With binary-encounter-Bethe (BEB) theory on Hartree-Fock orbitals with an ωB97M-V threshold, we obtain for gaseous Ru(acac) (name: (acetylacetonato)ruthenium) (remark: not checked against measurements; Hartree-Fock's electronic state may differ from DFT's; a ground state's spin is unsure) a total electron impact ionisation cross-section at 8 eV of 0.155 Å², a total electron impact ionisation cross-section at 10 eV of 0.950 Å², a total electron impact ionisation cross-section at 12 eV of 2.11 Å², a total electron impact ionisation cross-section at 15 eV of 4.01 Å², a total electron impact ionisation cross-section at 20 eV of 8.05 Å² and a total electron impact ionisation cross-section at 30 eV of 14.1 Å².